Calculations on the reaction SiHCl3(g) → SiHCl2* + Cl* (dissociative adsorption) at the two atoms of one dimer (bare Si and bare Si) on Si(001)-(2×1):H surface, apart from the reacting sites (2.36 nm² cell) with transition-state theory on HSE06-D3(BJ)//r2SCAN+rVV10 (remark: r2SCAN+rVV10 missed its lab check on barriers) yield a log₁₀ of the rate of crossing the barrier from the gas, per free site, in s⁻¹, at p = 1 Torr and T = 400 °C of 3.5, a log₁₀ of the rate of crossing the barrier from the gas, per free site, in s⁻¹, at p = 1 Torr and T = 600 °C of 3.0, a log₁₀ of the rate of crossing the barrier from the gas, per free site, in s⁻¹, at p = 1 Torr and T = 800 °C of 2.8, a log₁₀ of the rate of crossing the barrier from the gas, per free site, in s⁻¹, at p = 1 Torr and T = 1000 °C of 2.6, a log10 of the rate constant in s⁻¹ from the adsorbed state at 400 °C of 10.8 and a log10 of the rate constant in s⁻¹ from the adsorbed state at 600 °C of 11.0.
With transition-state theory on r2SCAN+rVV10, we obtain for the reaction O-Zr(C5H5)(NMe2)2* + NH2 → O-Zr(C5H5)(NMe2)(NMeCH2)* + NH3 (hydrogen abstraction by a radical; following O-H* + ZrCp(NMe2)3 → O-Zr(C5H5)(NMe2)2* + HNMe2; the grafted Zr is bonded to one O of the surface) on α-cristobalite SiO2(101) with 4.9 single silanols per nm² (1.63 nm² cell) (remark: not checked against measurements; depends by tenths of an eV on whether the radical is hydrogen-bonded; depends on whether the radical takes a hydrogen bond) a base-10 logarithm of the forward reaction rate (s⁻¹ per vacant site) for the gaseous reactant at 1 Torr and 300 °C of 4.9 and a base-10 logarithm of the forward reaction rate (s⁻¹ per vacant site) for the gaseous reactant at 1 Torr and 400 °C of 4.7.